DFT results

DFT (LDA) predicts that TaWPtS6 (Cm) (remark: doubtful: the average over energy may be far from the value at the Fermi level itself, and can even change the other way) has a density of states within about 0.2 eV of the Fermi level of 0.421 states/eV per atom.

optB88-vdW predicts that UPd4Sn (F-43m) has a density of states within about 0.2 eV of the Fermi level of 1.715 states/eV per atom, a spin polarisation near the Fermi level of 52.39 % and a largest spin moment on one atom of 1.974 μB.